DFT results

| crystal | space group | theory | refractive index at 589 nm (along b) | refractive index at 589 nm (at 21° from a) | refractive index at 589 nm (at 36° from c) |
|---|---|---|---|---|---|
| Bi$_{2}$SeCl$_{2}$ | No. 12 | r2SCAN shifted to the HSE06 gap+SOC | 2.78 | 3.14 | 3.34 |